Task: estimate the HISS result for O at an interstitial site in amorphous In-Ga-Zn oxide (In:Ga:Zn = 1:2:1 at. ratio) (at a site where it rests at charge 0 as a peroxide ion, with O bonded to In at 2.11 Å, Zn at 2.11 Å, and O bonded to Ga at 1.85 Å, In at 2.32 Å) (remark: a learned potential made the glass; not checked against measurements, and a related check on crystals missed; a single hole may be bound too weakly; one site in one model).
Answer: effective correlation energy U -0.36 eV

Q: What does DFT-HSE06 give for oxygen interstitial near the interface between monoclinic ZrO2(001) and amorphous SiO2 (3.6 Å into the monoclinic ZrO2 from interface 1, bonded to 1 O + 3 Zr at charge +2, bonded to 3 Zr at charge -2) (remark: one site in one model; the defect moves or rebonds away from this site; its depth differs with its charge; this method missed its lab check)?
A: The effective correlation energy U (charge +1) is -0.86 eV and the effective correlation energy U (charge 0) is 1.67 eV.

Q: What does DFT-HSE06 give for interstitial O near the interface of Al2SiO5 on GaN(0001) (1.3 Å into the amorphous Al2SiO5 from interface 2, the N face, (000-1), of GaN against Al2SiO5, bonded to 2 Al + 1 Si at charge +2, bonded to 3 Al at charge -2) (remark: one site in one model; includes a wider rearrangement of the stack; the defect moves or rebonds away from this site; its depth differs with its charge; this method missed its lab check)?
A: The effective correlation energy U (charge -1) is -2.06 eV.

Q: What does DFT-r2SCAN give for interstitial H near Si3N4-covered polar faces of Al0.25Ga0.75N (z = 2.0 Å into the Al0.25Ga0.75N from interface 2, Al0.25Ga0.75N N face (000-1) against Si3N4, coordination 1 N (q = +1) and 3 Al (q = -1)) (remark: one site in one model; the same calculation in HSE06 missed its lab check)?
A: The effective correlation energy U (charge 0) is -2.38 eV.

Task: estimate the TASK result for a Si vacancy near the interface of SiO2 on Si0.75Ge0.25(110) strained to Si (2.9 Å into the Si0.75Ge0.25 from interface 1, at a site bonded to 2 Ge + 2 Si) (remark: one site in one model; includes a wider rearrangement of the stack; the carrier is trapped on other atoms nearby; its rebonding leaves an atom further out short of a bond; not converged with the cell's size; the same calculation in HSE06 missed its lab check).
Answer: effective correlation energy U (charge 0) 1.06 eV and effective correlation energy U (charge -1) -0.19 eV

Task: estimate the DFT-HSE06 result for an interstitial O atom close to the interface between SiO2 and 4H-SiC(1-100) (0.1 Å from interface 2 in a-SiO2, bonded to 3 Si for q = +2 and to 2 Si for q = -2) (remark: one site in one model; its rebonding leaves an atom further out short of a bond; its depth differs with its charge; this method missed its lab check).
Answer: effective correlation energy U (charge -1) -0.62 eV

Task: estimate the DFT-HSE06 result for N at the O site near the SiO2-on-Al0.25Ga0.75N polar-face interfaces (within amorphous SiO2, 5.6 Å from interface 1 (Al0.25Ga0.75N (0001), metal face, against SiO2), 2 Si neighbours at the site) (remark: one site in one model; this method missed its lab check).
Answer: effective correlation energy U (charge 0) 2.12 eV

Task: estimate the HSE06 (relaxed in HSE06) result for N_O in amorphous Ga-Zn oxide (Ga:Zn = 1:2) (at an O site with original Ga–O bonds of 1.89 and 1.95 Å and Zn–O bonds of 2.09 and 2.15 Å) (remark: a learned potential made the glass; not checked against measurements, and a related check on crystals missed; one site in one model; may include the glass's own relaxation).
Answer: effective correlation energy U -0.57 eV

Q: What does HISS give for an O vacancy near the interface of amorphous SiO2 on monolayer MoS2 (2-coordinated site (all Si) in amorphous SiO2, 4.0 Å away from interface 2) (remark: one site in one model; the same calculation in HSE06 missed its lab check)?
A: The effective correlation energy U (charge +1) is -0.31 eV.

Task: estimate the TASK result for oxygen interstitial close to the amorphous HfO2/amorphous In3GaZn2O8 interface (d = 5.1 Å from interface 1 into a-HfO2, first shell: 3 Hf / 1 O (charge +2), 3 Hf (charge -2)) (remark: one site in one model; the defect moves or rebonds away from this site; a charge may be bound only by the small cell; the same calculation in HSE06 missed its lab check).
Answer: effective correlation energy U (charge +1) 0.16 eV and effective correlation energy U (charge 0) 1.67 eV

Q: What does DFT-HSE06 give for the O interstitial near the amorphous Al2O3/bixbyite In2O3(001) interface (d = 5.0 Å from interface 1 into a-Al2O3, first shell: 2 Al / 1 O (charge 0), 3 Al (charge -2)) (remark: one site in one model; its depth differs with its charge; this method missed its lab check)?
A: The effective correlation energy U (charge -1) is -0.88 eV.

Task: estimate the DFT-r2SCAN result for interstitial O near the interface of amorphous Al2O3 on amorphous In3GaZn2O8 (3.6 Å into the amorphous Al2O3 from interface 1, bonded to 1 Al + 1 In + 1 O at charge +1, bonded to 3 Al at charge -2) (remark: one site in one model; not converged with the cell's size; the same calculation in HSE06 missed its lab check).
Answer: effective correlation energy U (charge -1) 0.16 eV

Q: What does DFT-HSE06 give for Zn substituting for Si near the a-SiO2/a-InGaZnO4 interface (4-coordinated site (all O) in amorphous SiO2, 2.3 Å away from interface 1) (remark: one site in one model; includes a wider rearrangement of the stack; involves a charge at which the stack's own anions bond to each other; not converged with the cell's size; this method missed its lab check)?
A: The effective correlation energy U (charge +1) is 0.50 eV, the effective correlation energy U (charge 0) is 1.00 eV and the effective correlation energy U (charge -1) is 0.35 eV.

Task: estimate the DFT-HSE06 result for a Ga vacancy near the interface of pseudomorphic Al0.25Ga0.75N on GaN(0001) (4.2 Å into the GaN from interface 2, the N face, (000-1), of GaN against Al0.25Ga0.75N, at a site bonded to 4 N) (remark: one site in one model; this method missed its lab check).
Answer: effective correlation energy U (charge -1) 0.42 eV and effective correlation energy U (charge -2) 0.42 eV

Q: What does DFT-r2SCAN give for interstitial O near the interface of amorphous HfO2 on amorphous InGa3Zn2O8 (3.4 Å into the amorphous HfO2 from interface 2, bonded to 2 Hf + 1 O at charge +2, bonded to 3 Hf at charge -2) (remark: one site in one model; the defect moves or rebonds away from this site; its depth differs with its charge; the same calculation in HSE06 missed its lab check)?
A: The effective correlation energy U (charge -1) is -0.23 eV.

Q: What does TASK give for missing As atom near the interface of an Al2O3 film on In0.5Ga0.5As(110) (site 3.1 Å inside In0.5Ga0.5As from interface 1, where the upper (110) face of In0.5Ga0.5As meets Al2O3, with 2 Ga and 2 In nearest neighbours) (remark: one site in one model; not converged with the cell's size; the same calculation in HSE06 missed its lab check)?
A: The effective correlation energy U (charge +2) is -0.76 eV.

Q: What does HISS give for near-interface V_N, SiO2 on the polar faces of GaN (1.3 Å inside GaN from its Ga-polar (0001) interface with SiO2 (interface 1), bonded to 4 Ga) (remark: one site in one model; the defect moves or rebonds away from this site; includes a wider rearrangement of the stack; a lower state of another sort isn't counted; not converged with the cell's size; the same calculation in HSE06 missed its lab check)?
A: The effective correlation energy U (charge +2) is -0.29 eV.

Task: estimate the DFT-HSE06 result for Te on Si's site near the interface of pseudomorphic Si0.75Ge0.25 on Si(001) (2.1 Å into the Si0.75Ge0.25 from interface 1, site bonded to 4 Si) (remark: one site in one model; includes a wider rearrangement of the stack; this method missed its lab check).
Answer: effective correlation energy U (charge +1) 0.23 eV

Task: estimate the DFT-HSE06 result for N on O's site in amorphous In-Ga-Zn oxide (In:Ga:Zn = 2:2:1) (mean over 3 sites with 1 In + 2 Ga around the replaced O) (remark: a learned potential made the glass; not checked against measurements, and a related check on crystals missed; a single hole may be bound too weakly).
Answer: effective correlation energy U 0.29 eV

Q: What does HISS give for V_O near the GeO2/Ge(111) interface (2-coordinated site (all Ge) in amorphous GeO2, 0.6 Å away from interface 1) (remark: one site in one model; not converged with the cell's size; the same calculation in HSE06 missed its lab check)?
A: The effective correlation energy U (charge +1) is -0.91 eV.

Q: What does TASK give for an As vacancy in the interfacial region of pseudomorphic Al0.25Ga0.75As on GaAs(001) (0.7 Å into the GaAs from interface 1, site bonded to 4 Ga) (remark: one site in one model; the same calculation in HSE06 missed its lab check)?
A: The effective correlation energy U (charge +2) is -0.34 eV, the effective correlation energy U (charge +1) is 1.07 eV and the effective correlation energy U (charge 0) is -0.10 eV.

Task: estimate the DFT-r2SCAN result for a Si monovacancy near the interface between Al2O3 and Si(001) (1.8 Å into the Si from interface 2, the lower (001) face of Si against Al2O3, at a site bonded to 4 Si) (remark: one site in one model; the defect moves or rebonds away from this site; includes a wider rearrangement of the stack; not converged with the cell's size; the same calculation in HSE06 missed its lab check).
Answer: effective correlation energy U (charge +1) -1.28 eV

Task: estimate the DFT-r2SCAN result for a Ga-site vacancy close to the HfO2/GaN(0001) interface (GaN side of interface 1, the Ga-face (0001) of GaN facing HfO2, 3.5 Å in, 4 N neighbours) (remark: one site in one model; a broken-symmetry spin state; the same calculation in HSE06 missed its lab check).
Answer: effective correlation energy U (charge -1) 0.66 eV

Task: estimate the TASK result for In substituting for Hf near the a-HfO2/a-In2O3 interface (7-coordinated site (all O) in amorphous HfO2, 5.4 Å away from interface 1) (remark: one site in one model; includes a wider rearrangement of the stack; involves a charge at which the stack's own anions bond to each other; the same calculation in HSE06 missed its lab check).
Answer: effective correlation energy U (charge 0) -0.84 eV